{"compound": "gaseous SiF2I2", "system": "name: difluorodiiodosilane", "method": "ωB97X-D3(BJ)", "Si(center)–F(ligand) distance [Å]": 1.582, "Si(center)–I(ligand) distance [Å]": 2.381, "fluorine–silicon–fluorine angle [deg]": 107, "θ_F-Si-I [deg]": 109, "iodine–silicon–iodine angle [deg]": 113}
{"compound": "first intermediate in the aqueous cleavage of the Si-F bond of Si(OH)2F-F by water", "system": "3 further explicit waters, in pure water, associative path; at this point: adduct", "method": "B3LYP-D4/C-PCM", "Si–F distance to the leaving group [Å]": 1.634}
{"compound": "transition structure for formation of ReHF5 and SiH3SiH2F via gas-phase ligand exchange of ReF6 with Si2H6", "system": "doublet-state reaction", "method": "ωB97X-D3(BJ)", "length of the developing silicon–fluorine bond [Å]": 2.09, "Mayer bond order between the bond-forming Si and F atoms": 0.32}
{"compound": "gaseous SiF2Cl⁺", "system": "singlet, cation of: chlorodifluorosilyl radical", "method": "ωB97X-D3(BJ)", "Si(center)–F(ligand) distance [Å]": 1.531, "interatomic distance d(Si-Cl) [Å]": 1.920, "θ_Cl-Si-F [deg]": 122, "fluorine–silicon–fluorine angle [deg]": 116}
{"compound": "gaseous SiF(NH2)", "system": "name: amidofluorosilicon", "method": "ωB97X-D3(BJ)", "interatomic distance d(Si-F) [Å]": 1.627, "interatomic distance d(Si-N) [Å]": 1.703, "θ_F-Si-N [deg]": 98}
{"compound": "gas-phase silyl-transfer TS leading from the reactants TiF4 and Si2Cl6 to the products Ti(SiCl3)F3 and SiCl3F", "system": "along the singlet reaction coordinate", "method": "ωB97X-D3(BJ)", "length of the developing silicon–fluorine bond [Å]": 1.71, "Mayer bond order between the bond-forming Si and F atoms": 0.76}
{"compound": "second transition state in the aqueous cleavage of the Si-F bond of Si(SiH3)3-F (a cluster model of silicon after a halogen's etch) by OH⁻", "system": "6 further explicit waters, etchant at 1 mol/L, associative path; at this point: Si-F breaks", "method": "B3LYP-D4/C-PCM", "Si–F distance to the leaving group [Å]": 2.158, "imaginary-mode frequency ν_i (magnitude) [cm-1]": 92}
{"compound": "the transition state of the gas-phase ligand exchange MoF5 + SiH2Cl2 → MoClF4 + SiH2ClF", "system": "doublet path", "method": "ωB97X-D3(BJ)", "length of the developing silicon–fluorine bond [Å]": 1.82, "Mayer bond order between the bond-forming Si and F atoms": 0.58}